Computed values

Within r²SCAN, the (001) surface of Mn10RhPd33I2 [Amm2] is found to have a surface energy of 0.08 J/m².
The (101) surface of VO(AsO$_4$) (vanadyl arsenate) [Cc] was studied in r²SCAN, where its surface energy equals 0.68 J/m².
Within r²SCAN, the (013) surface of FeCo2Si3 [P212121] is found to have a surface energy of 2.07 J/m².
Within r²SCAN+rVV10, Zn$_2$InSbN$_4$(010) [Pmn2$_1$] is found to have a surface energy of 1.17 J/m².
Be$_{15}$PtSe$_{16}$(10$\bar{1}$) [C2/m] was studied in r²SCAN (remark: perhaps lowered by a distortion), where its surface energy equals 0.21 J/m².
Within r²SCAN+U+rVV10, the (100) surface of La2CuO2(O2)2 [P-1] (remark: may be polar) is found to have a surface energy of 1.09 J/m².
Within r²SCAN+rVV10, the (101) surface of LiGaSe2 [I-42d] is found to have a surface energy of 0.60 J/m².
Within r²SCAN, Mg$_6$Pd$_5$HfBr$_{36}$(100) [C2] is found to have a surface energy of 0.25 J/m².